titanium carbide Ti2C (Pn-3m) by DFT (r2SCAN) => E_f 0.2 eV/atom
ruthenium tantalum oxide RuTa2O7 (Cm) by r2SCAN+rVV10 => E_f -2.4 eV/atom
Ag4CdFe2SnO8 (C2/m) by DFT (r2SCAN) => E_f -1.1 eV/atom
gallium tin telluride Ga2SnTe (R3m) by r2SCAN+rVV10 => E_f -0.1 eV/atom
AgIrS2 (P21/m) by DFT (r2SCAN) => E_f -0.4 eV/atom
Ti6CuGa (I4/mmm) by DFT (r2SCAN) => E_f -0.2 eV/atom
fcc Ga, non-spin-polarized by DFT (r2SCAN) => E_f 0.1 eV/atom
KSr2Ti2OsO9 (P21/m) by r2SCAN+U => E_f -2.8 eV/atom